{"formula": "(0001) LaF₃ surface", "case": "reaction La* + 3 F* + NH3(g) → La vacancy + LaF3(NH3)(g) at a top La atom (originally bonded to 9 F), 1.33 nm^2 surface supercell", "xc": "ωB97M-V//r²SCAN+rVV10", "remark": "not checked against measurements", "energy of the overall reaction per atom removed [eV]": 5.53}
{"formula": "SiCl4 adsorbed on β-Si3N4(10-10) with 4.5 NH2 and 4.5 NH per nm²", "case": "coverage 0.76 per nm², intact", "xc": "ωB97M-V//r²SCAN+rVV10", "remark": "not checked against measurements", "E_slab+ads − E_slab − E_ads,free [eV]": -0.94}
{"formula": "amorphous InGaZnO₄ generated with a cooling rate of 3 K/ps", "case": "In atom (bonded to 6 O; 3.97 Å from the defect) at interstitial H (charge -1; as H on metal; nearest metals Zn at 1.6 Å, Zn at 1.8 Å, Ga at 2.8 Å, Ga at 3.0 Å and In at 3.1 Å)", "xc": "LAK on r²SCAN geometries", "remark": "such values missed their lab check, which had only other elements; a learned potential made the glass; usually not the lowest form at this charge", "¹¹⁵In NQCC (C_Q) [MHz]": 169}
{"formula": "interstitial O at the Σ3 (111)[11̄0] symmetric tilt grain boundary in CsCl-type NiAl", "case": "boundary loaded with 7.04 solute atoms per nm²", "xc": "r2SCAN", "shortest O-Ni contact [Å]": 1.97, "shortest O-Al contact [Å]": 2.03, "Bader charge on the oxygen solute [e]": -1.68, "GB expansion along the plane normal, referenced to the clean GB [Å]": 0.11}
{"formula": "an isolated pair of neutral Al atoms", "case": "lowest electronic state found, relative to the separate atoms", "xc": "scalar-relativistic CCSD(T)", "remark": "not checked against measurements", "potential energy of interaction with the atoms 0.35 Å apart [eV]": 1117.3, "potential energy of interaction with the atoms 0.4 Å apart [eV]": 816.5, "potential energy of interaction with the atoms 0.45 Å apart [eV]": 624.1, "potential energy of interaction with the atoms 0.5 Å apart [eV]": 495.4, "potential energy of interaction with the atoms 0.6 Å apart [eV]": 291.5, "potential energy of interaction with the atoms 0.7 Å apart [eV]": 171.3}
{"formula": "amorphous In-Ga-Zn oxide (In:Ga:Zn = 10:1:1)", "case": "O vacancy holding one H (charge 0; as H on metal; the missing O was bonded to 3 In; nearest metals In at 2.1 Å, In at 2.1 Å, In at 3.1 Å, In at 3.7 Å and Ga at 3.7 Å)", "xc": "HSE06 on r²SCAN geometries", "remark": "not checked against measurements; a learned potential made the glass; it may ionize in a larger cell; this form is never the stable one in HSE06", "rms width of the whole ESR spectrum from In, Ga and H hyperfine coupling [mT]": 553.5, "standard deviation of the full EPR spectrum due to In, Ga and H hyperfine splittings excluding the largest-contributing nucleus [mT]": 55.0, "participation ratio P of the spin distribution (~180-atom cell, whole cell = 1)": 0.033}
{"formula": "AlHF(ads) → AlH(ads) + F(ads) on the Rh(111) surface", "xc": "harmonic transition-state theory on RPBE//rev-vdW-DF2", "remark": "a bond is so stretched that an adsorbate may be little more than its pieces", "log10 of the rate constant of the forward reaction in s⁻¹ at 200 °C": -13.3, "log10 of the rate constant of the forward reaction in s⁻¹ at 300 °C": -8.7, "log10 of the rate constant of the forward reaction in s⁻¹ at 400 °C": -5.5}
{"formula": "GaF3(01-12) at its fivefold site", "case": "ligand transfer F* + Si(CH3)4 → CH3* + SiF(CH3)3, which hands CH3 to a top Ga atom (originally bonded to 5 F), 2.01 nm² cell", "xc": "RPBE//r²SCAN+rVV10", "remark": "r2SCAN+rVV10 missed its lab check on barriers", "E(TS) − E(adsorbed state) [eV]": 0.79, "transition-state energy vs. reactants at infinite separation [eV]": 0.87, "reverse activation barrier relative to the adsorbed products [eV]": 1.07, "effective barrier including desorption, defined as the largest rise from any state to a later state [eV]": 0.87}
{"formula": "CH₂NH₂* → CH₂NH* + H* on the Si-terminated Mo₃Si(110) surface", "xc": "rev-vdW-DF2", "breaking N-H bond distance at the TS [Å]": 1.56, "ν‡ (magnitude of the imaginary frequency, fixed slab) [cm^-1]": 1169, "net adsorbate charge at the transition state from Bader analysis [e]": -0.96, "ΔE_ZPE‡ for the forward reaction [eV]": -0.24}
{"formula": "amorphous Al₂O₃ with a surface fluorine density of 7.2 nm⁻²", "case": "B atom (in BCl2; bonded to 2 Cl, and to O of the surface) of reacted BCl3 (split into BCl2 (on O) and Cl (on Al)), surface concentration Γ = 0.90 nm⁻²", "xc": "r²SCAN ΔSCF on r²SCAN+rVV10 geometries", "remark": "its lab check passed, but had no case like this; one small patch, and a learned potential made the glass; the surface is metastable, as it has a lower form; other products may be lower", "B 1s binding energy (referenced to the vacuum level of the adsorbate-free surface, calibrated to one measured line) [eV]": 199.26}
{"formula": "AlCp adsorbed on Al-terminated Al3Ti(110)", "xc": "rev-vdW-DF2", "remark": "this method missed its lab check", "formation energy (against AlCp(g)) [eV]": -1.94, "formation energy, ΔE_form, using solid Al, CH₄ gas and H₂ gas as references [eV]": 4.79}
{"formula": "thermal ALD of NbSi2 on Si-terminated NbSi2(10-12) from NbH3Cp2, then SiH2I2", "case": "doses: 10 Pa for 2 s then 100 Pa for 10 s, with 5 s purges", "xc": "a mean-field microkinetic model on rev-vdW-DF2 (worse than guessing on published processes)", "remark": "this model missed its lab check; the model has no sink for the precursor's carbon, so any that stays limits growth; saturation is unsure, as dense layers rebuild the surface; no growth of NbSi2; that may be false, as this functional puts deposition too far uphill", "net growth per cycle of niobium at a deposition temperature of 100 °C [atoms/nm²]": 0.00, "net growth per cycle of silicon at a deposition temperature of 100 °C [atoms/nm²]": 0.00}